Calculated properties

Crystal  System  Method  Remark  0/-1 transition energy with respect to the valence-band top of monoclinic HfO2 [eV]  -1/-2 transition energy with respect to the valence-band top of monoclinic HfO2 [eV]
defect complex V_O + 2 H near the heterointerface of a monoclinic HfO2(001) film on amorphous SiO2  0.7 Å from interface 1 in m-HfO2  r²SCAN  one site in one model; one charge is only metastable; the same calculation in HSE06 missed its lab check  4.74  4.78